Calculated properties

Task: estimate the r2SCAN meta-GGA result for Bi2NiZr4(101) [I4/mcm] (slab thickness = 6.9 Å).
Answer: average nearest-neighbor distance 2.701 angstrom, slab thickness d between the centres of the outermost atoms 5.997 angstrom and shortest interatomic distance 2.462 angstrom